Calculated properties

transition-state theory on HSE06-D3(BJ)//r2SCAN+rVV10 predicts that the reaction OH* + benzotriazole → C6H4N3* + H2O on methylated amorphous SiO2 (a model of SiOCH), with 2.8 Si-CH3 and 1.4 OH per nm² (1.45 nm² cell, gas at 10 Pa) (remark: r2SCAN+rVV10 missed its lab check on sticking probabilities; one patch of a glass that a learned potential made; the slab may have a lower form) has a log10 of the net rate per site in s⁻¹, ignoring competing reactions (150 °C) of -8.0, a log10 of the net rate per site in s⁻¹, ignoring competing reactions (250 °C) of -6.8, a log10 of the net rate per site in s⁻¹, ignoring competing reactions (350 °C) of -6.0 and a log10 of the net rate per site in s⁻¹, ignoring competing reactions (450 °C) of -5.5.

transition-state theory on rev-vdW-DF2//r2SCAN+rVV10 predicts that the reaction HfCp2Cl2 → C10H9Cl2Hf* + H* (by C-H scission; HfCp2Cl2 = dichlorobis(cyclopentadienyl)hafnium) at a full inhibitor layer of bis(dimethylamino)dimethylsilane (bound by SiMe2(NMe2)2 → SiC4H12N* + C2H6N*; 1.3 per nm²) on clean (110) surface of tungsten (1.48 nm² cell, gas at 10 Pa) (remark: not checked against measurements; assumes that the H is carried off; the inhibitors move aside, over an unknown barrier; with estimated vibrations) has a log10 of the net rate per site in s⁻¹, ignoring competing reactions (150 °C) of -14.2, a log10 of the net rate per site in s⁻¹, ignoring competing reactions (250 °C) of -11.9 and a log10 of the net rate per site in s⁻¹, ignoring competing reactions (350 °C) of -10.2.

transition-state theory on rev-vdW-DF2//r2SCAN+rVV10 predicts that the reaction N-H* + HfCp(OMe)3 → N-Hf(C5H5)(OMe)2* + MeOH (HfCp(OMe)3 = (cyclopentadienyl)trimethoxohafnium) at a full inhibitor layer of acetylacetone (enol) (bound by Hacac + NH2* → C5H7O2* + NH3; 3.4 per nm²), less one molecule per cell, on NH2/NH-terminated amorphous Si3N4 (4.3 NH2/nm², 4.3 NH/nm²) (1.16 nm² cell, gas at 10 Pa) (remark: not checked against measurements; its edge-sharing tetrahedra may be unusually reactive; one patch of a glass that a learned potential made; the slab has a lower form; with estimated vibrations) has a log10 of the net rate per site in s⁻¹, ignoring competing reactions (150 °C) of -19.9, a log10 of the net rate per site in s⁻¹, ignoring competing reactions (250 °C) of -17.3 and a log10 of the net rate per site in s⁻¹, ignoring competing reactions (350 °C) of -15.4.

transition-state theory on HSE06-D3(BJ)//r2SCAN+rVV10 gives the reaction O-H* + AlMe2(OiPr) → O-AlMe(OiPr)* + CH4 (AlMe2(OiPr) = isopropoxodimethylaluminium) on a-HfO2 (6.7 OH/nm²) (1.19 nm² cell, gas at 10 Pa) (remark: r2SCAN+rVV10 missed its lab check on sticking probabilities; includes a rearrangement of the surface; one patch of a glass that a learned potential made; with estimated vibrations) a log10 of the net rate per site in s⁻¹, ignoring competing reactions (150 °C) of 1.3, a log10 of the net rate per site in s⁻¹, ignoring competing reactions (250 °C) of 3.4, a log10 of the net rate per site in s⁻¹, ignoring competing reactions (350 °C) of 4.2 and a log10 of the net rate per site in s⁻¹, ignoring competing reactions (450 °C) of 4.3.